{"formula": "KPbCr2F9", "sg": "Pnma", "xc": "r2SCAN+U", "energy above hull (E_hull) [meV per atom]": 0.0, "mass density [g/cm3]": 4.68, "formation energy per atom including spin-orbit coupling [eV atom⁻¹]": -2.963}
{"formula": "Ti4C2As", "sg": "Cmcm", "xc": "DFT-r2SCAN", "Ti 3d orbital occupancy per atom": 2.9, "titanium 3d band centre (filled states only, Fermi level at zero) [eV]": -2.49, "C 2p orbital occupancy per atom": 3.4, "carbon 2p band centre (filled states only, Fermi level at zero) [eV]": -3.40, "As 4s orbital occupancy per atom": 1.5, "arsenic 4s band centre (filled states only, Fermi level at zero) [eV]": -12.06}
{"formula": "K2ZrTe3O12", "sg": "R-3m", "xc": "r2SCAN shifted to the HSE06 gap", "ordinary-ray index of refraction at a wavelength of 589 nm": 1.82, "refractive index for 589 nm light polarised parallel to the c-axis": 1.87}
{"formula": "ZnV2S4", "sg": "Ima2", "xc": "DFT-r2SCAN", "formation energy per atom [eV atom⁻¹]": -1.14}
{"formula": "CH6ClN2NaO2", "sg": "Pmn21", "xc": "DFT-HSE06", "calculated smallest valence-to-conduction band separation at the same k-point [eV]": 6.73, "calculated electronic band gap E_g with SOC included [eV]": 6.57}
{"formula": "SrGeS2", "sg": "Pmc21", "xc": "r2SCAN + spin-orbit coupling", "VB spin splitting [meV]": 9, "conduction-band spin splitting [meV]": 9, "coefficient α of the linear-in-k spin splitting in the conduction band [eV Å]": 0.15}
{"formula": "BiNbO4", "sg": "Cmc21", "xc": "DFT-r2SCAN", "electron effective mass along the a axis [m0]": 0.45, "electron m* (∥ c) [m0]": 1.4}
{"formula": "ordered W0.25Mo0.75", "sg": "Pm-3n", "xc": "DFT-r2SCAN", "L* (CIELAB colour)": 85, "a* value": 1, "CIELAB b*": 4, "chroma in the CIE L*a*b* colour space": 4}
{"formula": "Cs2Na2NpSe4", "sg": "C2/m", "xc": "r2SCAN+rVV10", "effective density of states in the valence band at 300 K [cm^-3]": 7.7e+19, "VB1–VB2 splitting in the spin channel of the VBM [eV]": 0.32, "energy separation between the spin-up and spin-down valence-band maxima [eV]": 0.44}
{"formula": "Sr2MgZn3Ge4", "sg": "P-4m2", "xc": "DFT-r2SCAN", "Mg quadrupolar coupling magnitude [MHz]": 3.70, "max. NQR freq. (Mg) [MHz]": 1.11}
{"formula": "CaBiPuO6", "sg": "P-31c", "xc": "DFT-r2SCAN", "electron DOS mass m_de [m0]": 19, "N_c at 300 K [cm^-3]": 2.1e+21, "energy of the next same-spin conduction band above the lowest conduction band [eV]": 0.00, "opposite-spin CB edge relative to the overall CB minimum [eV]": 0.19, "m_h* [m0]": 4.3, "m_h* (DOS) [m0]": 7.1}
{"formula": "C8H8OS", "sg": "P21/c", "xc": "r2SCAN+rVV10", "effective mass m_n* for electrons 8° away from the a axis [m0]": 3.0, "electron mass transverse to that direction [m0]": 18}
{"formula": "Ti2Ni9Cu", "sg": "P4/mmm", "xc": "DFT-r2SCAN", "volume [Å³/atom]": 11.2}
{"formula": "HgCdRe2O8", "sg": "C2/m", "xc": "r2SCAN+rVV10", "average Bader charge of Hg [e]": 0.05, "average Bader charge of Cd [e]": 1.54, "average Bader charge of Re [e]": 2.95, "average Bader charge of O [e]": -0.94}
{"formula": "Ca2Bi2O2S3", "sg": "C2/m", "xc": "DFT-r2SCAN", "elastic modulus c11 [GPa]": 92.0, "elastic modulus c12 [GPa]": 44.1, "elastic modulus c13 [GPa]": 34.2, "elastic modulus c22 [GPa]": 123, "elastic modulus c23 [GPa]": 29.9, "elastic modulus c33 [GPa]": 103}
{"formula": "Dy6CrSi2S14", "sg": "P1", "xc": "r2SCAN shifted to the HSE06 gap", "remark": "4f levels left out", "calculated optical absorption onset relative to E_g [eV]": 0.15, "photon energy at which the direct absorption coefficient reaches 10 μm⁻¹ [eV]": 4.31, "direct optical absorption coefficient α at λ = 589 nm [per μm]": 1.8, "theoretical maximum power conversion efficiency of a 0.5 μm thick solar cell from direct absorption [%]": 21.6}